rhombohedral CsLuZn₃Se₅ (space group R3m) was studied in G0W0 from r2SCAN, where its lowest direct r2SCAN+G0W0 bandgap equals 3.03 eV and its energy difference between the lowest direct and fundamental quasiparticle gaps (G₀W₀, r²SCAN starting point) equals 0.00 eV.
rhombohedral Fr₅Pb₂F₉ (space group R32) (start: r²SCAN) was studied in G0W0 from r2SCAN, where its lowest direct r2SCAN+G0W0 bandgap equals 5.69 eV and its energy difference between the lowest direct and fundamental quasiparticle gaps (G₀W₀, r²SCAN starting point) equals 0.00 eV.